formula  symmetry  theory  remark  volume per atom [A^3/atom]
Ag2CdGeSeTe3  P1  DFT (PBEsol)  doubtful: a label or description may not fit the structure that was computed  29.8